With r2SCAN+rVV10, we obtain for the etch step (*O)3Si(OH) + HF(g) + NH3(g) → (*O)3SiF + H2O(g) + NH3(g) (HF replacing OH, with NH3 as the proton's relay) on (10-10) face of α-quartz SiO<sub>2</sub> carrying 7.6 vicinal silanol groups per nm² (periodic slab with a lateral area of 1.31 nm²) (remark: the saddle covers only a later part of the step; charges from the smooth valence density) a Bader charge on the reacting Si in the TS of 3.27 e, a Bader charge on the reacting O in the TS of -1.36 e, a Bader charge on the reacting F in the TS of -0.86 e and a Bader charge on the reacting N in the TS of -1.26 e.